Simulation summary

| formula | symmetry | case | functional | remark | result |
|---|---|---|---|---|---|
| D022 TaPd₃ | I4/mmm, tetragonal | - | rSCAN | - | D(E) averaged from about 0.2 eV below to about 0.2 eV above EF 0.349 states/eV per atom; mean Fermi speed 5.479 10⁵ m/s |
| La₂MnZnAs₂Se₂ | P4̄m2, tetragonal | - | TM | not the ground state | D(E) averaged from about 0.4 eV below to about 0.4 eV above EF 0.617 states/eV per atom; maximum spin magnetic moment on a single atom 3.347 μ_B |
| In₃ScO₆ | R3̄, rhombohedral | - | DFT (PBEsol) | - | volume 12.9 Å³/atom |
| TaW₅Mo₄ | P4/mmm, tetragonal | +3% biaxial strain parallel to (001), zero out-of-plane strain | DFT (r2SCAN) | - | E_strained − E_unstrained 55.71 meV atom⁻¹; average of the two in-plane principal stresses (tension taken as positive) 17.73 GPa |
| Cr3GaTiSe8 | R3m | spins up-up-down | DFT (PBEsol) | - | net magnetic moment μ 0.23 Bohr magnetons per atom |
| C₁₈H₄Cl₄As₄S₄ | P1̄, triclinic | at 2 gigapascals | r²SCAN+D3(BJ) | without LO-TO splitting | ω_max(Γ) 3205 1/cm |
| BaCu2O3 | Cmmm | - | SevenNet-0 (machine-learned potential) | - | E_f -1.32 eV/atom |
| bismuth selenoiodide | P2₁/m, monoclinic | - | r²SCAN+D3(BJ) | - | hole conductivity effective mass (directional harmonic mean) 2.498 m₀ |
| AlB2-type BaGa₂ | - | - | SOGGA11 | - | stiffness matrix element C33 60.66 GPa; stiffness matrix element C44 20.09 GPa; isotropic Poisson ratio (VRH) 0.177; isotropic aggregate VP 3.623 km/s; shear sound speed (polycrystalline) 2.270 km/s; elastic-constant Debye temperature TD 236.7 K |
| Ti5CrMn6 | Immm | at 10 GPa | mBEEF | - | D(E) averaged from about 0.4 eV below to about 0.4 eV above EF 0.897 states/eV per atom |
| Ca₄LiSn₂ | R3̄m, rhombohedral | - | DFT (r2SCAN) | - | D(E) averaged from about 0.2 eV below to about 0.2 eV above EF 0.423 states/eV per atom |
| ordered NiZr₀.₆₂₅Ti₀.₃₇₅ | I4/mmm, tetragonal | - | DFT (PBEsol) | - | D(E) averaged from about 0.4 eV below to about 0.4 eV above EF 1.138 states/eV per atom |
| Zr4FeNiBi2 | Pm | - | DFT (PBEsol) | - | volume 20.3 Å³/atom |
| TaMoRu3Co3 | P-4m2 | - | rVV10 | - | D(E) averaged from about 0.2 eV below to about 0.2 eV above EF 0.932 states/eV per atom |
| NpAlGa | P3m1 | - | HISS | - | D(E) averaged from about 0.4 eV below to about 0.4 eV above EF 0.461 states/eV per atom; spin polarization around the Fermi energy 14.26 %; maximum spin magnetic moment on a single atom 3.796 μ_B |
| Ba₂CaF₆ | I4/mmm, tetragonal | - | PET-MAD-S 1.6 (machine-learned potential) | without LO-TO splitting | ω_max(Γ) 489 1/cm |